Computed values

tetragonal strontium titanate by DFT (r2SCAN) -> highest phonon wavenumber in a supercell of 130 sites, excluding LO-TO splitting 837 cm⁻¹